Computed values

formula; symmetry; case; theory; remark; result
(111) surface of iridium with 25% of its fcc hollows occupied by oxygen in a 2×2 superstructure; -; Cl atom (bonded to Si, and to Ir of the surface) of intact adsorbed SiMeCl3, 0.98 nm⁻² coverage; r2SCAN+rVV10; at best metastable, as a reacted form is lower; "interatomic distance between bonded Cl and Si atoms 2.10 Å; Cl–Ir bond length to the surface 2.62 Å; height relative to the topmost heavy atom of the surface before adsorption 1.4 Å"
gallium phosphide (GaP); F-43m, No. 216; P-site S at the P core of the 90° Lomer dislocation, Burgers vector 1/2⟨110⟩, line along ⟨110⟩, glide plane (001), core structure: 5/7 ring, one defect per 15.4 Å of line; DFT (r2SCAN); "not checked against measurements; includes the potential of a charged line, which depends on the cell; the crystal between the cell's cores is strongly sheared"; (+1/-1) transition level above the bulk valence band maximum for the defect at the dislocation core 1.03 eV
gallium nitride (GaN); -; Mn incorporated on the Ga sublattice complexed with F at an interstitial site, charge +1, spin 1, about Cs symmetry, nucleus: F with 1 Mn at 1.85 Å and 2 Ga at 2.03 Å, part of the defect, 1.85 Å from the atom with the most spin; r2SCAN on HSE06 geometries; may be spin-contaminated; spin-up minus spin-down electron count in the atom's Voronoi cell 0.002 electrons
orthorhombic Sb2Se3; Pnma; Cu on Sb's site, on the 4c site with 5 Se neighbours at a mean 2.84 Å; r2SCAN+rVV10 with HSE06 band edges; "a charge may not be stable; this method missed its lab check on levels"; "zero-phonon line (ZPL) for electron capture at q = -1 0.89 eV; Franck-Condon shift dFC for capture of an electron by a center of charge -1 0.37 eV; average phonon energy ⟨ħω⟩ for electron trapping at a defect of charge -1 12 meV; lower-bound Huang-Rhys factor for capture of an electron by the defect with charge -1 30.5; classical nonradiative multiphonon (NMP) barrier for electron capture in charge state -1 0.18 eV; luminescence band width at room temperature for capture of an electron by the defect with charge -1 0.33 eV"
a single Hf adatom on bare WC(0001), ending in W; -; -; transition-state theory on r2SCAN+rVV10; this method missed its lab check on barriers; "hopping rate per path in the easiest direction at 25 °C 5.6e+07 s⁻¹; hopping rate per path in the easiest direction at 100 °C 4.3e+08 s⁻¹; hopping rate per path in the easiest direction at 250 °C 4.5e+09 s⁻¹; hopping rate per path in the easiest direction at 400 °C 1.6e+10 s⁻¹"
dissociation of adsorbed HCOOH into adsorbed CHOH and O on PF₃-precovered Ru(0001) (2.9 PF₃ per nm²); -; slab area 1.02 × 10⁻¹⁴ cm² per cell; r2SCAN+rVV10//rev-vdW-DF2; "not checked against measurements; an adsorbed state may be short-lived"; reaction energy at infinite separation of the adsorbed species -0.57 eV
a-SiO₂ (4.1 OH/nm²); -; band of the Mo-Cl stretch of Cl bonded to Mo (one mode per cell) at the reacting site after the step O-H* + (O)2MoCl3* → (O)3MoCl2* + HCl (earlier: MoCl5 binds at O-H and loses Cl as HCl, then the grafted group loses Cl as HCl to another O-H), computational cell 1.5 nm² in area; r2SCAN+rVV10; "one small patch, and a learned potential made the glass; the product may have lower forms"; "d_avg of the bonds involved in the stretching mode 2.244 Å; axial component of the bond's Cartesian interatomic force constant 16.0 eV/Å²"
monoclinic ZrO2; P21/c; Pt on Zr's site, net spin 0 μB at charge 0 and 1 μB at charge -1; hybrid DFT (HSE06); "one charge is never the lowest (negative U); such barriers missed their lab check, and real ones can be far lower"; Marcus barrier for conduction-band electron capture by the 0 charge state 0.04 eV